| compound | space group | system | method | theoretical band gap [eV] |
|---|---|---|---|---|
| (11$\bar{2}$0) hexagonal NaBeP surface | #194 | 7.3 Å film | hybrid DFT (HSE06) | 2.48 |